Ti5B6 in No. 65, Hf at the Ti position (Hf_Ti) (site 3 of 3), 1 of 20 replaced by r2SCAN → lattice constant a 3.045 Å, lattice constant b 22.31 Å, lattice constant c 3.277 Å, mean distance from the doped site to its 7 nearest neighbours 2.430 Å, change in volume per atom 1.139 %
hexagonal InGaO3 in P63/mmc, B substituting for Ga, 1 in 6 by PBEsol → lattice constant a 3.270 Å, lattice constant c 12.20 Å, mean distance from the doped site to its 5 nearest neighbours 1.755 Å, change in volume per atom -2.435 %
HfVO4 in P2/c by HSE06 → lattice constant a 4.837 Å, lattice constant b 5.110 Å, lattice constant c 4.993 Å, density 7.952 g/cm³, mean distance to the nearest neighbour 1.884 Å, β of the conventional cell 96.88 °
Fe2Co2Al7 in No. 12, Pt at the Fe position (Pt_Fe), 1 of 6 replaced by PBEsol → lattice constant a 6.147 Å, lattice constant b 7.423 Å, lattice constant c 6.476 Å, mean distance from the doped site to its 11 nearest neighbours 2.608 Å, change in volume per atom 1.581 %
TiTa6Nb2 in No. 164, Hf at the Nb position (Hf_Nb), 1 of 8 replaced by r2SCAN → lattice constant a 4.659 Å, lattice constant c 8.624 Å, mean distance from the doped site to its 8 nearest neighbours 2.921 Å, change in volume per atom 0.564 %
Co2AlSi2 in P-3m1, As substituting for Si, 1 in 18 by r2SCAN → lattice constant a 3.903 Å, lattice constant c 4.586 Å, mean distance from the doped site to its 11 nearest neighbours 2.586 Å, change in volume per atom 0.572 %
BeHgZn2S4 in No. 160, Cu at the Zn position (Cu_Zn) (site 2 of 2), 1 of 8 replaced by r2SCAN → lattice constant a 3.761 Å, lattice constant c 38.09 Å, mean distance from the doped site to its 4 nearest neighbours 2.266 Å, change in volume per atom -1.224 %
Ti5Se4 in No. 87, Ce at the Ti position (Ce_Ti) (12-fold site), 1 of 15 replaced by PBEsol → lattice constant a 9.692 Å, lattice constant c 3.407 Å, mean distance from the doped site to its 12 nearest neighbours 2.832 Å, change in volume per atom 1.494 %